r2SCAN+rVV10, averaged at 300 K gives RbAuTe [Pmma] an average effective mass of holes of 0.62 m0.
r2SCAN, averaged at 300 K predicts that pyrochlore indium germanate has an average effective mass of holes of 4.04 m0.
a calculation of effective masses (r2SCAN on HSE06's structure, without spin-orbit coupling) gives Ba₇TiSn₆O₂₁ [R3̄] an average effective mass of holes of 2.09 m0, a DOS effective mass of electrons mde of 0.28 m0, a lightest principal electron mass of 0.28 m0, an electron effective mass in the heaviest direction of 0.29 m0, a vertical energy gap from the conduction band edge to the next band up of 1.27 eV and a DOS effective mass md* for holes of 6.42 m0.
r2SCAN, averaged at 300 K predicts that Bi₂AsS₂ [C2/m] has an average effective mass of holes of 0.31 m0.
r2SCAN+rVV10, averaged at 300 K predicts that InBr (indium(I) bromide) [Cmcm] has an average effective mass of holes of 0.30 m0.
a calculation of effective masses (r2SCAN on HSE06's structure, without spin-orbit coupling) predicts that NiAs-type barium monoxide [P6₃/mmc] has an average effective mass of holes of 1.665 m0, a DOS effective mass of electrons mde of 0.581 m0, a lightest principal electron mass of 0.379 m0, an electron effective mass in the heaviest direction of 0.688 m0, a vertical energy gap from the conduction band edge to the next band up of 1.85 eV and a DOS effective mass md* for holes of 2.578 m0. Experiment gives BaO (phase not stated) an electron mass of 0.59 m_e (600 K, Hall mobility).
r2SCAN, averaged at 300 K predicts that Ca₆GeN₂Se [Cmmm] has an average effective mass of holes of 0.32 m0.
r2SCAN+D4, averaged at 300 K predicts that AgI (silver(I) iodide) [P6₃/mmc] has an average effective mass of holes of 0.95 m0.
r2SCAN+rVV10, averaged at 300 K gives Cs₂Sn₂O₃ [Pmmn] an average effective mass of holes of 0.34 m0.
r2SCAN, averaged at 300 K predicts that SrZnGaP₂ [R3̄m] has an average effective mass of holes of 0.266 m0.
a calculation of effective masses (r2SCAN on HSE06's structure, without spin-orbit coupling) predicts that ZnGa₂GeO₆ [R3] has an average effective mass of holes of 3.34 m0, a DOS effective mass of electrons mde of 0.26 m0, a lightest principal electron mass of 0.26 m0, an electron effective mass in the heaviest direction of 0.26 m0, a vertical energy gap from the conduction band edge to the next band up of 3.84 eV and a DOS effective mass md* for holes of 8.01 m0.
r2SCAN+rVV10, averaged at 300 K predicts that Ca₃In₂P₄ [Pnnm] has an average effective mass of holes of 0.37 m0.